Computed values

hybrid DFT (HSE06) gives the Al(Zn)-Ag(Zn) complex in B4 zinc oxide (charge +1, spin 1/2, about C1 symmetry, nucleus: Zn with 4 O at 1.95 to 2.03 Å, 3.35 Å from the atom with the most spin) a C_Q(⁶⁷Zn) of 8.24 MHz, an EFG asymmetry parameter η of 0.51, a Voronoi spin population of the atom of 0.004 electrons, an integrated s spin density inside the atomic PAW sphere of -0.002 electrons, a p-projected spin magnetization within the atom's PAW sphere of -0.001 electrons and an atomic d spin population ρ_d (PAW sphere) of 0.007 electrons. DD-PBE0 on HSE06 geometries gives Tc on Ga's site in InGaZnO4 (space group P2/m) (Ga and Zn ordered in rows, charge +1, spin 3/2, about Cs symmetry, nucleus: Zn with 4 O at 1.96 to 2.02 Å, 3.41 Å from the atom with the most spin, mean of 2 alike) a C_Q(⁶⁷Zn) of 10.0 MHz and a Voronoi spin population of the atom of 0.006 electrons.